polar orthorhombic (Pca21) Hf0.5Zr0.5O2 with Sr on 3.12% of the cation sites and compensating vacancies on 1.56% of the O sites, (111) film at +2% biaxial strain, one quasi-random Zr16Hf15SrO63 cell, uniform polarization reversal through the tetragonal structure by HSE06 on r²SCAN+rVV10 geometries (remark: the tetragonal structure is no minimum here, so the path may pass by others) → theoretical band gap (at the transition state) 5.50 eV
monoclinic (P21/c) ZrO2 with Y on 3.12% of the cation sites and Cl on 1.56% of the anion sites, stress-free, one quasi-random Zr31YO63Cl cell by HSE06 (remark: not checked against measurements) → theoretical band gap (counting any defect levels) 5.24 eV
AbC–BccB-stacked parallel van der Waals heterobilayer of GaSe-type AlS on PtS₂, sites lettered from the bottom, anions in capitals, strained to a common lattice by rev-vdW-DF2 with spin-orbit coupling (remark: not checked against measurements) → theoretical band gap 1.44 eV
HfO₂ in the tetragonal P42/nmc phase with S at an anion-site fraction of 1.56%, stress-free, Hf32O63S cell by HSE06 on r²SCAN+rVV10 geometries (remark: not checked against measurements; the tetragonal cell is distorted, and is tetragonal only on average) → theoretical band gap (counting any defect levels) 5.23 eV
Ti/C co-substituted wurtzite Al₀.₆₇Sc₀.₃₃N (8.33% of cation sites Ti, 8.33% of anion sites C), stress-free, one quasi-random Al28Sc16Ti4C4N44 cell by HSE06 on r²SCAN+rVV10 geometries (remark: this method missed its lab check) → theoretical band gap (counting any defect levels) 3.38 eV
ZrO₂:Lu (Pca2₁, 6.25% cation-site substitution, 1.56% of O sites vacant for charge balance), clamped to the polar phase's (001) plane at +2% biaxial strain, in its own lowest orientation, one quasi-random Zr30Lu2O63 cell by r²SCAN+rVV10 (remark: not checked against measurements) → theoretical band gap (counting any defect levels) 3.77 eV
tetragonal (P42/nmc) ZrO2 with Al on 6.25% of the cation sites and compensating vacancies on 1.56% of the O sites, with the dopants filling adjacent cation planes in turn, normal to the polar phase's c axis, stress-free, Zr30Al2O63 cell by LDA (remark: not checked against measurements) → theoretical band gap (counting any defect levels) 3.92 eV
bilayer with ZrS₂ below and HfSSe above, AbC AcB stacking, HfSSe layered S-Hf-Se from the bottom, sites lettered from the bottom, anions in capitals, strained to a common lattice by LDA (remark: not checked against measurements) → theoretical band gap 0.30 eV
Sr-doped m-ZrO₂ (space group P21/c), 3.12 cat.% Sr, with 1.56% compensating and 1.56% uncompensated vacancies on the O sites, stress-free, one quasi-random Zr31SrO62 cell by r²SCAN (remark: not checked against measurements) → theoretical band gap (counting any defect levels) 1.21 eV
8-formula-unit perovskite SrHfO₃ cell containing 2 Bi in place of Sr and 1 vacant Sr site, lowest arrangement found, stress-free, space group Pm by DD-PBE0 on r²SCAN+rVV10 geometries (remark: not checked against measurements) → theoretical band gap 5.34 eV